Lu2Te4O11 in C2/c | a search for surface states (r2SCAN) | calculated reach of empty surface states into the gap: 0.65 eV | calculated reach of filled surface states into the gap: 0.00 eV | calculated part of the gap that surface states fill: 0.65 eV
pyrochlore Ti2Y2O7 | a search for surface states (r2SCAN) | calculated reach of empty surface states into the gap: 0.00 eV | calculated reach of filled surface states into the gap: 0.19 eV | calculated part of the gap that surface states fill: 0.19 eV
cubic MoAg2O4 | a search for surface states (r2SCAN) (remark: may differ on a face or cut of like energy) | calculated reach of empty surface states into the gap: 0.00 eV | calculated reach of filled surface states into the gap: 0.09 eV | calculated part of the gap that surface states fill: 0.09 eV
Ag3AsS4 in Pmn2_1 | a search for surface states (r2SCAN+rVV10) | calculated reach of empty surface states into the gap: 0.00 eV | calculated reach of filled surface states into the gap: 0.13 eV | calculated part of the gap that surface states fill: 0.13 eV